Computed values

Calculations on Fe5CoGa2 in Pbam with r2SCAN yield a theoretical bandgap of 0.00 eV.
With PBEsol+D3(BJ), we obtain for CaK2Se2 in P-3m1 ((10-10) in-plane biaxial strain of +1.6%, no out-of-plane cell relaxation) an effective mass of electrons of 0.24 m_0.
With r2SCAN, we obtain for Sc2Pd3ZnSi4 in P-4m2 an elastic constant C33 of 227.1 GPa, an elastic constant C44 of 55.25 GPa, a Poisson's ratio from the Hill-averaged bulk and shear moduli of 0.327, an aggregate compressional wave velocity V_P of 5.853 km s⁻¹, an aggregate shear-wave velocity V_S of 2.970 km s⁻¹ and a Debye characteristic temperature from elastic data of 393.8 K.
Calculations on MgZn7O8 in Cm ((100) in-plane biaxial strain of +1.6%, no out-of-plane cell relaxation) with r2SCAN yield a mean distance to the closest neighbouring atom of 1.992 angstrom, a shortest O–neighbor distance in the first coordination shell of 1.980 angstrom and a largest O–ligand distance in the first coordination shell of 2.011 angstrom.
With WC, we obtain for CdSe in Fm-3m (+1.8% shear strain between [110] and [001]) a near-Fermi-level density of states (DOS, window half-width ≈ 0.2 eV) of 0.312 states/eV per atom, a mean carrier speed at the Fermi energy of 4.223 10⁵ m/s, an elastic strain energy of 0.601 meV atom⁻¹ and a τ_shear of 0.477 GPa.
With HSE06, we obtain for BaGeBi2 in Cmcm (remark: doubtful) a near-Fermi-level density of states (DOS, window half-width ≈ 0.2 eV) of 0.285 states/eV per atom.
With PBEsol, we obtain for InAl5SbAs5 in P3m1 (P = 1 GPa) a median of the optical transition energies of 3.950 eV.
With LDA, we obtain for plutonium monoantimonide (PuSb) in Fm-3m (+2.25% (001) biaxial strain) a theoretical bandgap of 0.00 eV.